According to PBE0-D3(BJ)//ωB97X-D3(BJ), gaseous CH2NMe2 (name: dimethylaminomethyl radical) has an adiabatic ionization energy of 5.63 eV.
According to PBE0-D3(BJ)//ωB97X-D3(BJ), gaseous Ta(NH2) (name: amidotantalum) (remark: not checked against measurements; a ground state's spin is unsure) has an adiabatic ionization energy of 6.76 eV.
According to ωB97M-V//ωB97X-D3(BJ), gaseous Ir(py) (name: (pyridine)iridium) (remark: not checked against measurements) has an adiabatic ionization energy of 6.37 eV.
At the r2SCAN-D4//ωB97X-D3(BJ) level, gaseous AlF3 (name: aluminium trifluoride) shows an adiabatic ionization energy of 13.76 eV.
At the r2SCAN-D4//ωB97X-D3(BJ) level, gaseous Ir(C2H4)2 (name: bis(ethylene)iridium) (remark: not checked against measurements; a ground state's spin is unsure; the ion may have a lower form) shows an adiabatic ionization energy of 7.46 eV.
At the ωB97M-V//ωB97X-D3(BJ) level, gaseous (CF3)2COH (remark: not checked against measurements) shows an adiabatic ionization energy of 8.68 eV.
According to ωB97M-V//ωB97X-D3(BJ), gaseous CF2OCFCF2 (remark: not checked against measurements) has an adiabatic ionization energy of 7.91 eV.
At the PBE0-D3(BJ)//ωB97X-D3(BJ) level, gaseous W(CO)2 (name: dicarbonyltungsten) (remark: not checked against measurements; a ground state's spin is unsure) shows an adiabatic ionization energy of 7.36 eV.
At the B2GP-PLYP-D3(BJ)//ωB97X-D3(BJ) level, gaseous CoCl(NH2) (name: amidochlorocobalt) (remark: not checked against measurements; an electronic state is unsure; a ground state's spin is unsure) shows an adiabatic ionization energy of 9.27 eV.
At the ωB97M-V//ωB97X-D3(BJ) level, gaseous Ga(CH2SiMe3)Cl (name: chloro(trimethylsilylmethyl)gallium) (remark: not checked against measurements) shows an adiabatic ionization energy of 6.57 eV.
At the ωB97M-V//ωB97X-D3(BJ) level, gaseous HOPHO2 (remark: not checked against measurements) shows an adiabatic ionization energy (the cation is rearranged) of 7.04 eV.
At the CCSD(T)//ωB97X-D3(BJ) level, gaseous MoH2Cl2 (name: dichlorodihydridomolybdenum) (remark: not checked against measurements; a ground state's spin is unsure) shows an adiabatic ionization energy (the cation is rearranged) of 8.75 eV.
According to ωB97M-V//ωB97X-D3(BJ), gaseous TiCl (name: titanium monochloride) (remark: not checked against measurements) has an adiabatic ionization energy of 6.91 eV, a vertical electron affinity of 1.10 eV, an adiabatic electron affinity of 1.16 eV and an anion vertical detachment energy of 1.21 eV.
According to ωB97M-V//ωB97X-D3(BJ), gaseous SiH(SiH3)2 (name: hydridobis(silyl)silicon) has an adiabatic ionization energy of 7.26 eV.
At the r2SCAN-D4//ωB97X-D3(BJ) level, gaseous COBr2 (name: carbonyl bromide) (remark: not checked against measurements) shows an adiabatic ionization energy (the cation is in loosely held pieces) of 10.68 eV, a vertical electron affinity of 0.32 eV, an adiabatic electron affinity of 2.00 eV and an anion vertical detachment energy of 3.72 eV.
At the B2GP-PLYP-D3(BJ)//ωB97X-D3(BJ) level, gaseous Al(NEt2) (name: (diethylamido)aluminium) (remark: not checked against measurements) shows an adiabatic ionization energy of 7.56 eV.
According to r2SCAN-D4//ωB97X-D3(BJ), gaseous WF5(OiPr) (name: pentafluoro(isopropoxo)tungsten) (remark: not checked against measurements; the ion is at best metastable) has an adiabatic ionization energy of 10.29 eV.
At the B2GP-PLYP-D3(BJ)//ωB97X-D3(BJ) level, gaseous Ni(CO)3(N2) (name: tricarbonyl(dinitrogen)nickel) (remark: not checked against measurements; the double hybrid and the other functionals disagree) shows an adiabatic ionization energy of 9.84 eV.
According to PBE0-D3(BJ)//ωB97X-D3(BJ), gaseous WF5(NHMe) (name: pentafluoro(methylamido)tungsten) (remark: not checked against measurements; the ion is at best metastable) has an adiabatic ionization energy of 9.51 eV.
At the B2GP-PLYP-D3(BJ)//ωB97X-D3(BJ) level, gaseous FeOBr (name: bromooxoiron) (remark: not checked against measurements; the double hybrid and the other functionals disagree; spin-contaminated) shows an adiabatic ionization energy of 11.04 eV.
According to ωB97M-V//ωB97X-D3(BJ), gaseous CH3CH2NHCH2 (remark: not checked against measurements) has an adiabatic ionization energy of 5.69 eV.
At the ωB97M-V//ωB97X-D3(BJ) level, gaseous ZrCl(NEt2) (name: chloro(diethylamido)zirconium) (remark: not checked against measurements; a ground state's spin is unsure) shows an adiabatic ionization energy (the cation is rearranged) of 5.71 eV.
At the B2GP-PLYP-D3(BJ)//ωB97X-D3(BJ) level, gaseous NiCl2(NCMe) (name: (acetonitrile)dichloronickel) (remark: not checked against measurements) shows an adiabatic ionization energy of 9.48 eV, a vertical electron affinity of 2.31 eV, an adiabatic electron affinity (the anion is in loosely held pieces) of 2.91 eV and an anion vertical detachment energy (the anion is in loosely held pieces) of 4.01 eV.
At the ωB97M-V//ωB97X-D3(BJ) level, gaseous SiOBr (name: bromooxosilicon) shows an adiabatic ionization energy of 9.05 eV.